compound	space group	system	functional	remark	volume [Å³/atom]
Al3As2B3P4	P3m1, no. 156	-	DFT-HSE06	-	16.6
Hf2PdSi4Ta	Pmm2, no. 25	-	MACE-MPA-0 (machine-learned potential)	-	16.2
NbO5Ta	Cm, no. 8	-	DFT-PBEsol	-	17.6
F6K2W	P-62m, no. 189	-	DFT-PBEsol	-	13.4
GeHf2O8Si	I-4, no. 82	+1.5% isotropic strain within the (001) plane	SevenNet-0 (machine-learned potential)	-	10.4
TiRuO3	R3c	-	DFT-PBEsol	-	10.0
Hf8Pt	I4/mmm, no. 139	-	r2SCAN+rVV10	-	20.7
CrPd4Ti	C2/m, no. 12	-	DFT-PBEsol	not the ground state	14.3
BiO10P2Ta	Cm, no. 8	at 8 gigapascals	SevenNet-0 (machine-learned potential)	-	10.7
FeNi8Pt3	P2/m, no. 10	-3% isotropic strain within the (100) plane	SevenNet-l3i5 (machine-learned potential)	-	11.8
CoNi3	P-6m2	+1% biaxial strain in the (0001) plane	DFT-PBEsol	-	10.5
K3O4Sb	P-43n, no. 218	-3% isotropic strain within the (001) plane	DFT-PBEsol	-	19.6